Computed values

Compound, Space group, Theory, Cell volume per atom [Å3/atom]
Sr2AlTaO6, C2/m, OFR2, 11.8
Fe₂IrZn, No. 123, SevenNet-0 (machine-learned potential), 13.1